Calculated properties

crystal  symmetry  case  theory  remark  result
HfO2  Pca21  N on O's site, on the O site with 4 Hf neighbours at a mean 2.18 Å, net spin 1 μB at charge 0 and 0 μB at charge -1, in a metastable form at charge 0  HSE06  such barriers missed their lab check, and real ones can be far lower  ΔEb for electron capture, q = 0 (classical, from potential energy curves along the configuration coordinate) 1.98 eV; Eb (Marcus), electron capture, q = 0 2.19 eV; Marcus barrier for valence-band hole capture by the -1 charge state 0.03 eV
ScAl₇N₈  Cm, no. 8  Ir at the Al position (IrAl), ordered alloy, 2a site coordinated by 4 N at an average distance of 1.91 Å, under the growth conditions most favorable for this defect, Δμ_Ir = 0 eV and Δμ_Al = -2.23 eV relative to the elemental phases  r2SCAN with HSE06 band edges  the host itself is unstable; the chemical potentials are unsure; the defect may not keep this charge in a larger cell; an unsure finite-size correction; not checked against measurements  charge-state +4 formation energy (EF at the VB maximum) 1.04 eV
CoSi₂  Fm3̄m, no. 225  mode I cleavage on (211), CaF2-type  r2SCAN  this method missed its lab check; leaves out plastic flow and lattice trapping  lowest mode-I Griffith critical stress intensity KG among all crack-front directions 0.98 MPa m^0.5; Griffith K_Ic for the toughest crack-front direction 1.01 MPa m^0.5
alpha-Al₂O₃  R3̄c, no. 167  Mg-C pair (MgAl–CAl), most stable geometry for each charge state  HSE06  its two charges lie on unlike sites or axes; not checked against measurements  donor level (+/0) above Ev 0.99 eV; pressure coefficient of the energy separation from the VBM up to the (+1/0) level -9 meV/GPa; d(EC − ET)/dp, +1/0 level 60 meV/GPa
Si• with Ge, O and Si back bonds near the interface of HfO₂/SiO₂ on Si₀.₇₅Ge₀.₂₅(001) coherently strained to Si  -  0.6 Å into the Si0.75Ge0.25 from interface 1, the upper (001) face of Si0.75Ge0.25 against SiO2, total charge 0, reaction: Si-H + H2S → Si-SH + H2  HISS + transition-state theory with a kT/h prefactor  one path at one site in one model; an end point may not be fully relaxed; the products have a lower arrangement; not checked against measurements  log10 of the reverse-reaction rate per second with zero-point vibrational energy correction, 125 °C -18.9; log10 of the reverse-reaction rate per second with zero-point vibrational energy correction, 400 °C -5.7
a free-standing (0001) film of 4 cation layers cut from hexagonal (P-3m1) La2O3  -  indexed on a 3.9 × 3.9 × 6.1 Å cell, 2×2 cell, with 1 H2O taken up on each face per 53 Å² cell  r2SCAN+rVV10  not checked against measurements; it may have no barrier to the lower form; sensitive to the arrangement of H; only metastable; the k-mesh can miss a band edge  IP (average of both sides) 5.05 eV; depth of the conduction band minimum below the vacuum level, averaged over both faces 1.19 eV; calculated band-gap energy (counting any surface states) 3.86 eV
InGaZnO₄  P2/m, no. 10  vacancy-Mg pair (VIn–MgZn), with an ordered cation distribution, In sublattice site surrounded by 6 O at 2.19 Å on average, net spin moment 1 μB when the charge is -2 and 0 μB when it is -3  HISS  the same atoms are lower as another defect; the pair isn't bound at some charges; this method missed its lab check  triple acceptor level (2-/3-) above Ev 2.13 eV; triple acceptor level (2-/3-) below Ec 1.91 eV
surface reaction HCOOH* → HCO* + OH* on Rh(111) precovered with 1.9 (EtCp)/nm²  -  surface cell area 1.57 nm²  harmonic transition-state theory on r2SCAN+rVV10//rev-vdW-DF2  the same calculation in rev-vdW-DF2 missed its lab check on clean surfaces' barriers; any barrier to entering the layer is left out; the slab's lower magnetic state isn't used  common logarithm of the reaction probability per surface collision from the gas phase at 300 °C, layer blocking not included -0.4
SiO₂ film on the Si(110) substrate  -  O atom (bonded to 1 P at 1.61 Å and 1 Si at 1.63 Å with an angle of 153°; bonded to the added P; 1.8 Å into the amorphous SiO2 from the interface) at a Si dangling bond (backed by two O and one Si) with P in place of the Si (charge 0; 1.5 Å into the amorphous SiO2 from the interface) in a stack  HSE06 ΔSCF  atoms' shifts narrowly missed their lab check; one small model of the interface  ΔBE (O 1s, same atom, with defect minus without) 0.12 eV
reaction of adsorbed WO₂Cl₂ with adsorbed BH₂ to form adsorbed WO₂Cl and BH₂Cl on W(110)  -  -  non-spin-polarized r2SCAN+rVV10//rev-vdW-DF2 in VASP  the same calculation in rev-vdW-DF2 missed its lab check; these minima needn't be the lowest  forward Eb with the local minimum just ahead of the TS on the path as initial state 1.129 eV; activation energy for the back reaction from the local minimum just after the saddle point 0.051 eV
monoclinic ZrO2  P21/c  Tc on Zr's site, net spin 2 μB at charge -1 and 1 μB at charge -2  HISS  the spin is unsure; such values missed their lab check  energy released on relaxing charge state -1 from the equilibrium geometry of charge state -2 to its own 0.94 eV; Huang–Rhys factor for lattice relaxation after the charge-state change -2 → -1, evaluated in charge state -1 16; effective harmonic phonon energy of the q = -1 potential energy curve in the -1/-2 configuration coordinate diagram 53 meV; energy released on relaxing charge state -2 from the equilibrium geometry of charge state -1 to its own 0.87 eV; Huang–Rhys factor for lattice relaxation after the charge-state change -1 → -2, evaluated in charge state -2 15; effective harmonic phonon energy of the q = -2 potential energy curve in the -1/-2 configuration coordinate diagram 50 meV
H-decorated O vacancy near the Al₂O₃ interface on the Ga-terminated GaAs(001) surface  -  0.1 Å into the amorphous Al2O3 from interface 1, the upper cation-terminated (001) face of GaAs against Al2O3  r2SCAN  one site in one model; its depth differs with its charge; this method missed its lab check  As-H bond distance, charge state +3 1.500 angstrom; harmonic As-H stretch wavenumber, charge state +3 2244 cm^-1; anharmonic As-H stretch wavenumber, charge state +3 2167 cm^-1; harmonic As-D stretch wavenumber at charge state +3 1598 cm^-1; ν_anh(As-D), charge +3 1558 cm^-1
reaction Si2Cl6* → SiCl2SiCl3* + Cl* on Si-terminated tetragonal MoSi2(112) precovered with 3.0 (Cp) per nm²  -  surface cell area 1.65 nm²  harmonic transition-state theory on rev-vdW-DF2  this method missed its lab check on clean surfaces' barriers; the layer rearranges into a higher form than its reference, and a lower one may exist; the search may have missed a lower arrangement of the layer; may be too fast, as any rise to the separated fragments isn't counted  log10(kf/s⁻¹) at 200 °C 2.7; log10(kf/s⁻¹) at 300 °C 4.5; log10(kf/s⁻¹) at 400 °C 5.8; common logarithm of the reaction probability per surface collision from the gas phase at 300 °C, layer blocking not included -7.5
non-crystalline In-Ga oxide of metal composition In:Ga = 1:2  -  O atom (neighbours In at 2.08 Å (which has 5 O), In at 2.09 Å (5 O), In at 2.15 Å (5 O)), pristine structure from quench run 3, 1 eV line broadening, absolute energy scale set by the measured peak of ZnO  r2SCAN with half a core hole  not checked against measurements; a learned potential made the glass  O K-edge XAS peak cross-section (1st of 5 peaks) 1.08 Mb; X-ray absorption cross-section σ at the 2nd of 5 O K-edge peaks 0.75 Mb; peak absorption cross section σ_peak at the oxygen K edge (3rd peak out of 5) 0.83 Mb; photoabsorption cross-section σ at O K-edge peak 4 of 5 0.72 Mb; photoabsorption cross-section σ at O K-edge peak 5 of 5 0.47 Mb
SiHI₂ adsorbed on Si-terminated PtSi(011) (axes b < a < c) carrying 17.7 preadsorbed Pt per nm²  -  surface cell area 1.58 nm²  rev-vdW-DF2  a pose with a barely broken bond is lower; an adsorbed state may be short-lived  net Bader charge of the adsorbate 0.76 e; ΔWF on adsorption -0.29 eV; highest harmonic vibrational frequency of the adsorbate 2094 cm^-1
MgO  Fm3̄m, no. 225  N-Ga pair (NO–GaMg), charge -1, spin 1/2, about C4v symmetry, nucleus: O with 5 Mg at 2.02 to 2.11 Å and 1 Ga at 2.22 Å, 2.22 Å from the atom with the most spin, mean of 4 alike  HSE06  this charge is never the stable one  ¹⁷O isotropic hyperfine coupling constant -102 MHz; ¹⁷O anisotropic HFCC A_aniso (A∥ = A_iso + 2A_aniso) -8.76 MHz; oxygen-17 quadrupole coupling constant (QCC) -0.56 MHz; η_EFG 0.81; spin-up minus spin-down electron count in the atom's Voronoi cell 0.065 electrons; s contribution to the site's PAW-sphere spin magnetisation 0.011 electrons